Computed values

formula, functional, remark, result
melt-quenched amorphous Ag20Ge19S50Si11, r2SCAN+rVV10, a learned potential made the glass; this method failed its lab check; its conductivities tend to be low, Allen-Feldman thermal conductivity (100 K) 0.185 W/(m K); Allen-Feldman thermal conductivity (150 K) 0.208 W/(m K); Allen-Feldman thermal conductivity (200 K) 0.220 W/(m K); Allen-Feldman thermal conductivity (250 K) 0.226 W/(m K); Allen-Feldman thermal conductivity (400 K) 0.234 W/(m K); Allen-Feldman thermal conductivity (500 K) 0.237 W/(m K)
melt-quenched amorphous Li0.2Ta0.2O0.6, r2SCAN+rVV10, a learned potential made the glass, density 6.44 g/cm³